ZnSnAsSb (Cc), In at the Sn position (InSn), 1 in 8
functional: r2SCAN
substitution energy E_sub: 0.0 eV

VIr6Rh (P4/mmm), Mn at the Ir position (Mn_Ir) (next to 8 Ir and 4 Rh), 1 in 24
functional: r2SCAN
substitution energy E_sub: -0.7 eV

Ba2HgO2Br2 (C2/m), S at the Br position (SBr), 1 in 8
functional: PBEsol
substitution energy E_sub: 2.7 eV

Sc3Cu2Ga3 (Cmcm), Lu at the Sc position (LuSc) (next to 4 Cu, 7 Ga and 4 Sc), 1 in 18
functional: PET-OMat-S (machine-learned potential)
substitution energy E_sub: 0.0 eV

Sn2GeS2Se4 (C2/m), Bi substituting for Sn, 1 in 6
functional: rVV10
substitution energy E_sub: 0.9 eV

Cd4Zn2Se5Te (P3m1), Sb at the Se position (SbSe) (site 2 of 5), 1 in 15
functional: PET-OMat-S (machine-learned potential)
substitution energy E_sub: 2.0 eV

CdSiP2 (I-42d), Pt substituting for Cd, 1 in 10
functional: PET-OMat-S (machine-learned potential)
substitution energy E_sub: 0.3 eV

Mg3Cu8In (Cm), Mn at the Cu position (MnCu) (site 1 of 4), 1 in 24
functional: PBEsol
substitution energy E_sub: 0.7 eV

Mg3Ru3Ga2B (P31m), In at the Ga position (InGa), 1 in 6
functional: r2SCAN
substitution energy E_sub: 1.0 eV

GaPSSe3 (P1), Te at the S position (TeS), 1 in 6
functional: MACE-MPA-0 (machine-learned potential)
substitution energy E_sub: 0.6 eV

InAl2BP4 (Amm2), Ge at the B position (GeB), 1 in 4
functional: r2SCAN+D3(BJ)-ATM
substitution energy E_sub: -0.8 eV

TiRh7 (Fm-3m), Mg at the Ti position (MgTi), 1 in 4
functional: HSE06
remark: doubtful
substitution energy E_sub: 1.3 eV

lead metastannate (R-3), Al at the Sn position (AlSn), 1 in 8
functional: MACE-MPA-0 (machine-learned potential)
remark: doubtful: it relaxed to a cell whose proportions differ from the given one's by over 8%
substitution energy E_sub: -2.3 eV

wolframite-type magnesium wolframate, In at the W position (InW), 1 in 4
functional: LDA
remark: doubtful: it includes the strain energy of another functional's geometry
substitution energy E_sub: 9.6 eV

manganese mononitride (Fm-3m), Cl at the N position (ClN), 1 in 16
functional: PBEsol
remark: not the ground state
substitution energy E_sub: 2.7 eV

ZrNb2Al (P4/mmm), Sn at the Al position (SnAl), 1 in 8
functional: r2SCAN+SOC
substitution energy E_sub: -0.1 eV